{"formula": "Sc₃HfZn₄", "sg": "No. 123", "xc": "r²SCAN", "plasma frequency ωp [eV]": 3.46, "root-mean-square Fermi velocity [×10⁵ m/s]": 3.23, "ρλ [×10⁻¹⁶ Ω m²]": 15.5, "minimum unscreened plasma frequency [eV]": 2.58, "maximum plasma frequency [eV]": 3.83, "ρλ along the most favorable axis [×10⁻¹⁶ Ω m²]": 12.7}